DFT results

Calculations on the reaction O-[C3H9Si]* + InCp → O-In* + [C3H9Si]C5H5 (InCp = (cyclopentadienyl)indium) at a full inhibitor layer of (dimethylamino)trimethylsilane (bound by SiMe3(NMe2) + H* → SiC3H9* + C2H7N; 2.5 per nm²) on a-HfO₂ (6.7 OH/nm²) (in-plane cell area 1.19 nm², pressure of the gas 10 Pa) with transition-state theory on rev-vdW-DF2//r²SCAN+rVV10 (remark: not checked against measurements; a higher saddle may lie on the way; from a constrained structure, not a true saddle; one patch of a glass that a learned potential made; with estimated vibrations) yield a common logarithm of the forward reaction rate coefficient (per second, from the adsorbed state) at 250 °C of -13.3.

Calculations on the reaction Hf(OtBu)4 → C16H35HfO4* + H* (by C-H scission; Hf(OtBu)4 = tetrakis(tert-butoxo)hafnium) at a full inhibitor layer of butanethiol (bound by BuSH → C4H9S* + ½ H2; 6.1 per nm²) on bare tungsten(110) (lateral cell area: 1.48 nm²) with optB88-vdW//r²SCAN+rVV10 (remark: not checked against measurements; from a constrained structure, not a true saddle) yield a transition-state energy relative to the separated reactants of 5.86 eV, a ΔE‡ (from the adsorbed state) of 6.78 eV and a change in transition-state energy due to the inhibitor (inhibited − uninhibited, most favorable site on each) of 8.21 eV.

With transition-state theory on optB88-vdW//r²SCAN+rVV10, we obtain for the reaction Ru(tmm)(CO)3 → Ru(tmm)(CO)2* + CO* (Ru(tmm)(CO)3 = tricarbonyl(trimethylenemethane)ruthenium) at a full inhibitor layer of butyltrihydroxysilane (bound by Si(nBu)(OH)3 → SiC4H11O3* + ½ H2; 5.1 per nm²), less one molecule per cell, on bare ruthenium(0001) (in-plane cell area 1.57 nm², pressure of the gas 10 Pa) (remark: not checked against measurements; from a constrained structure, not a true saddle; the product can fall back, so it assumes a further step that takes 1 s; the reference layer relaxed to a lower form; the top may be a constrained point on the way into the layer; with estimated vibrations) a base-10 logarithm of the per-site net rate in s⁻¹ at 150 °C, assuming no competing reactions of -20.4, a base-10 logarithm of the per-site net rate in s⁻¹ at 250 °C, assuming no competing reactions of -19.3 and a base-10 logarithm of the per-site net rate in s⁻¹ at 350 °C, assuming no competing reactions of -18.4.

With r²SCAN+rVV10, we obtain for the reaction N-[C6H12BO2]* + HfCl4 → N-HfCl3* + [C6H12BO2]Cl at a full inhibitor layer of pinacolborane (bound by HBpin + H* → BC6H12O2* + H2; 1.7 per nm²) on amorphous Si₃N₄ with 4.3 NH₂ and 4.3 NH per 100 Å² of surface (lateral cell area: 1.16 nm²) (remark: an unconfirmed saddle; one patch of a glass that a learned potential made; the slab has a lower form) a q_Bader of the reacting N atom at the transition state of -1.76 e, a q_Bader of the reacting B atom at the transition state of 2.27 e, a q_Bader of the reacting Hf atom at the transition state of 2.53 e and a q_Bader of the reacting Cl atom at the transition state of -0.74 e.

With transition-state theory on rev-vdW-DF2//r²SCAN+rVV10, we obtain for the reaction SiMe2Cl2 → SiMe2Cl* + Cl* (SiMe2Cl2 = dichlorodimethylsilane) on bare Cu(111) (0.88 nm² cell, gas at 10 Pa) (remark: this method missed its lab check on sticking probabilities) a common logarithm of the forward reaction rate coefficient (per second, from the adsorbed state) at 250 °C of 3.6.

Calculations on the reaction Ge-H* + B2H6 → Ge-B2H5* + H2 on Si0.5Ge0.5(100)-(2×1), with one H on each dimer atom (1.22 nm² cell, gas at 10 Pa) with transition-state theory on optB88-vdW//r²SCAN+rVV10 (remark: r2SCAN+rVV10 missed its lab check on sticking probabilities; one random arrangement of the alloy; other bonds change too) yield an activation energy of the reaction from the adsorbed state, from the local Arrhenius slope at 250 °C of 1.26 eV, a common logarithm of the forward reaction rate coefficient (per second, from the adsorbed state) at 250 °C of -0.1, a log10 of the rate constant of the reverse reaction in s⁻¹ at 250 °C of -1.7 and a decadic logarithm of the reaction probability per incident molecule at 250 °C of -12.8.

Calculations on the reaction Ru(tmm)(CO)3 → Ru(tmm)(CO)2* + CO* (Ru(tmm)(CO)3 = tricarbonyl(trimethylenemethane)ruthenium) at a full inhibitor layer of butylphosphonic acid (bound by BuPO3H2 → PC4H10O3* + ½ H2; 5.4 per nm²), less one molecule per cell, on bare cobalt(0001) (in-plane cell area 1.47 nm², pressure of the gas 10 Pa) with transition-state theory on optB88-vdW//r²SCAN+rVV10 (remark: not checked against measurements; from a constrained structure, not a true saddle; the inhibitors move aside, over an unknown barrier; the top may be a constrained point on the way into the layer; with estimated vibrations) yield a common logarithm of the forward reaction rate coefficient (per second, from the adsorbed state) at 250 °C of -34.6.

Calculations on tricarbonyl(trimethylenemethane)ruthenium adsorbed on a full inhibitor layer of acetone (bound by acetone → C3H5O* + ½ H2; 3.4 per nm²), less one molecule per cell, on clean TiN(100) (in-plane cell area 1.78 nm², pressure of the gas 10 Pa) with transition-state theory on optB88-vdW//r²SCAN+rVV10 (remark: not checked against measurements; with estimated vibrations) yield a log10 θ_mol,eq (fractional, non-reactive) at 250 °C of -6.3.